With r²SCAN+rVV10, we obtain for the reaction Zr-O-H* + InMe3 → Zr-O-InMe2* + CH4 (next cycle's ligand exchange; following O-H* + ZrCl4 → O-ZrCl3* + HCl and then O-ZrCl3* + H2O → O-ZrCl2(OH)* + HCl and then O-ZrCl2(OH)* + H2O → O-ZrCl(OH)2* + HCl and then O-ZrCl(OH)2* + H2O → O-Zr(OH)3* + HCl; the grafted Zr is bonded to one O and one OH of the surface) on (101) surface of α-cristobalite SiO<sub>2</sub> with 4.9 Q³ silanols per nm² (simulation box cross-sectional area: 1.63 nm2) (remark: other bonds change too) a d_In–O (newly formed bond, final state) of 2.33 Å.